Calculated properties

Compound, Space group, Method, Result, measured
monoclinic AcK2PuSe4, P2/m, r²SCAN+rVV10, magnetization M 0.62 Bohr magnetons per atom, -
beta-O6P2Zn, -, r²SCAN shifted to the HSE06 gap, "n (E ∥ c, λ = 589 nm) 1.56; refractive index at 589 nm for light polarized along b 1.57; n(589 nm) for E ⊥ bc 1.58", "O6P2Zn (amorphous): refractive index = 1.526 (at 546.06 nm, melt-quenched glass), refractive index = 1.526 (at 546.1 nm)"
rhombohedral Ac2LiSe6U, R3, r²SCAN+rVV10, cell volume per atom 28.1 Å^3/atom, -
hexagonal Ga2LaPd4Y, P-6m2, DFT (r2SCAN), real part of the dielectric constant at a wavelength of 633 nm -5.9; ε″(633 nm) 7.6, -
CaNbO3, R3c, hybrid DFT (HSE06), largest magnitude of the magnetisation integrated over one Nb-centred atomic sphere 0.48 μB, -
orthorhombic HfLa2N5V, Cmc21, r²SCAN shifted to the HSE06 gap, "refractive index at 589 nm for light polarized along a 3.24; refractive index at 589 nm for light polarized along b 3.15; n (E ∥ c, λ = 589 nm) 2.97", -
rhombohedral O12Sb3TlZn4, R3, DFT (r2SCAN), r²SCAN bandgap excluding SOC 2.49 eV, -
Sr2AuAl, R3m, r²SCAN+rVV10, second-order elastic constant C11 56.8 GPa; second-order elastic constant C12 20.7 GPa; second-order elastic constant C13 14.9 GPa; second-order elastic constant C33 22.9 GPa; second-order elastic constant C44 6.6 GPa; second-order elastic constant C14 3.1 GPa, -
monoclinic Al2CuNi4, P21/m, DFT (r2SCAN), mean Ni Bader volume 13.8 Å^3; mean Cu Bader volume 12.8 Å^3; mean Al Bader volume 5.6 Å^3, -
orthorhombic CsO6OsPt, Imma, DFT (r2SCAN), computed band gap 0.00 eV, -
orthorhombic Cl2K5NbO4, Amm2, DFT (r2SCAN), energy separation ΔE to the next valence band 0.00 eV, -
Nb2Pd, P4/nmm, DFT (r2SCAN), imaginary dielectric function ε_2 (interband only) at 0.5 eV 67; imaginary dielectric function ε_2 (interband only) at 0.75 eV 57; imaginary dielectric function ε_2 (interband only) at 1 eV 42; imaginary dielectric function ε_2 (interband only) at 1.25 eV 38; imaginary dielectric function ε_2 (interband only) at 1.5 eV 33; imaginary dielectric function ε_2 (interband only) at 2 eV 32, -